Simulation summary

threefold-coordinated In atom (two P neighbors, one O neighbor, one dangling bond) near the Al2O3/In-terminated InP(001) interface, in InP, 0.3 Å from the lower cation-terminated InP(001)/Al2O3 interface (no. 2); HISS (remark: one site in one model; one charge is only metastable; the same calculation in HSE06 failed its lab check on Si and SiC); defect transition level (0/-1) above EV of InP 1.92 eV
interstitial H near the interface of HfO2 on In-terminated InP(001), 1.5 Å into the InP from interface 2, the lower cation-terminated (001) face of InP against HfO2, bonded to 1 P at charge +1, bonded to 1 P at charge -1; DFT (r2SCAN) (remark: one site in one model; one charge is only metastable; the same calculation in HSE06 missed its lab check); defect transition level (+1/-1) above EV of InP 1.43 eV